Computed values

MgScAlSiN4 in Pc was studied in HSE06, where its computed bandgap energy equals 4.7 eV.